Q: What does GGA-PBEsol give for Pd2Ni6GeSi7 in Pm (-2.25% uniaxial strain along [010])?
A: The volume is 12.7 Å³/atom.

Task: estimate the DFT-LDA result for CuRu2 in #140 (on the lattice of Co2Cu).
Answer: density of states within about 0.2 eV of the Fermi level 1.056 states/eV per atom

Task: estimate the GGA-PBE result for WVC2 in #187.
Answer: resistivity times mean free path, ρλ (in the basal plane) 14.71 10⁻¹⁶ Ω m² and resistivity times mean free path, ρλ (along c) 4.601 10⁻¹⁶ Ω m²

Task: estimate the PBE+D3(BJ) result for InGa2AlSe4 in P3m1 (-1% biaxial strain in the (0001) plane).
Answer: lattice constant a 3.782 Å, lattice constant c 32.66 Å, density 4.903 g/cm³, mean distance to the nearest neighbour 2.505 Å, shortest distance from In to its first shell of neighbours 2.608 Å and longest distance from In to its first shell of neighbours 2.654 Å

Task: estimate the DFT-LDA result for Co2Si in #194.
Answer: energy of formation -0.52 eV/atom
Experimentally, Co2Si (Pnma) has a formation enthalpy of -115 kJ/mol (298 K).

Q: What does PET-OMat-S+D3(BJ) (machine-learned potential) give for PtHfS4 in #10 (remark: without LO-TO splitting)?
A: The top optical phonon is 353 cm-1.

Task: estimate the GFN1-xTB (tight binding) result for Mo2WNbS8 in #8 (-2.4% uniaxial strain along [010]).
Answer: energy relative to the unstrained cell 4.772 meV/atom and uniaxial stress, positive in tension -3.906 GPa

Task: estimate the GGA-PBEsol result for In3Na in #221.
Answer: longitudinal speed of sound in a polycrystal 2.937 km/s, transverse speed of sound in a polycrystal 1.503 km/s and elastic Debye temperature 172.0 K